ThMnSi (thorium manganese silicide) (P4/nmm); r2SCAN; shear modulus 54 GPa; Young's modulus 135 GPa
Bi$_{17}$Se$_4$ (bismuth selenide) (R$\bar{3}$m); r2SCAN+D4; shear modulus 13 GPa; Young's modulus 34 GPa
Na$_2$ReO$_4$ (sodium rhenium oxide) (I4/mmm); r2SCAN; shear modulus 52 GPa; Young's modulus 135 GPa
CsTi$_2$Ru$_4$As$_2$ (cesium titanium ruthenium arsenide) (I4/mmm); r2SCAN; shear modulus 42 GPa; Young's modulus 102 GPa
NiCu4Zn4 (I4/mmm); r2SCAN; shear modulus 44 GPa; Young's modulus 119 GPa
ordered Mg$_{0.2}$Cd$_{0.8}$Te (I$\bar{4}$m2); r2SCAN+rVV10; shear modulus 13 GPa; Young's modulus 36 GPa
LiRuAl$_2$ intermetallic (Fm$\bar{3}$m); PBEsol; shear modulus 65 GPa; Young's modulus 167 GPa
Bi$_2$B$_3$Br$_3$ (P1); r2SCAN+rVV10; shear modulus 5 GPa; Young's modulus 14 GPa
RbHf3N4 (P63mc); PBEsol; shear modulus 88 GPa; Young's modulus 223 GPa
Ir7Cu (Fm-3m); r2SCAN; shear modulus 176 GPa; Young's modulus 451 GPa
GaS (gallium sulfide) (Pnnm); r2SCAN; shear modulus 20 GPa; Young's modulus 50 GPa
ZrNiAs (Pnma); r2SCAN; shear modulus 76 GPa; Young's modulus 200 GPa
ZrMo$_3$N$_6$ (zirconium molybdenum nitride) (P6$_3$/mcm); r2SCAN; shear modulus 139 GPa; Young's modulus 361 GPa
Ti2Si2AsTe (P4mm); r2SCAN; shear modulus 75 GPa; Young's modulus 182 GPa
BiAsO3 (P21/c); r2SCAN; shear modulus 23 GPa; Young's modulus 55 GPa
MgNiAl6Nb2V6O32 (R3); r2SCAN+rVV10; shear modulus 40 GPa; Young's modulus 100 GPa
Sc$_3$NiPd$_2$ intermetallic (P4/mmm); r2SCAN; shear modulus 43 GPa; Young's modulus 114 GPa
MnZrO$_4$ (manganese zirconium oxide) (P2/c); r2SCAN; shear modulus 101 GPa; Young's modulus 261 GPa
Al$_2$BeSiN$_4$ (Pc); r2SCAN; shear modulus 151 GPa; Young's modulus 370 GPa
Al$_2$HgSiSe$_4$S$_2$ (P$\bar{4}$); r2SCAN+rVV10; shear modulus 17 GPa; Young's modulus 44 GPa
NdCoSi (neodymium cobalt silicide) (P4/nmm); PBEsol; shear modulus 40 GPa; Young's modulus 102 GPa
TlGa$_{15}$As$_{16}$ (thallium gallium arsenide) (I$\bar{4}$3m); r2SCAN; shear modulus 45 GPa; Young's modulus 112 GPa
NaRh3O6 (C2/m); r2SCAN; shear modulus 32 GPa; Young's modulus 81 GPa
Dy5Si3O12N (P63/m); PBEsol; shear modulus 57 GPa; Young's modulus 148 GPa
MgV2O6 (C2/c); r2SCAN; shear modulus 34 GPa; Young's modulus 85 GPa
KYSe2 (R-3m); r2SCAN+rVV10; shear modulus 27 GPa; Young's modulus 68 GPa
TiSi$_2$O$_6$ (C2); r2SCAN; shear modulus 26 GPa; Young's modulus 57 GPa
Ru2AlAs (P21); r2SCAN; shear modulus 94 GPa; Young's modulus 242 GPa
TiCo$_2$Si$_4$O$_{12}$ (P$\bar{1}$); r2SCAN+U+rVV10; shear modulus 32 GPa; Young's modulus 85 GPa
LiTa$_2$B$_6$ (lithium tantalum boride) (P6/mmm); r2SCAN; shear modulus 239 GPa; Young's modulus 548 GPa
Mo$_4$Ti$_3$Na$_3$Si$_4$N$_{16}$ (Pm); r2SCAN; shear modulus 90 GPa; Young's modulus 217 GPa
LuZr$_3$N$_4$ (lutetium zirconium nitride) (Pm$\bar{3}$m); LDA; shear modulus 176 GPa; Young's modulus 434 GPa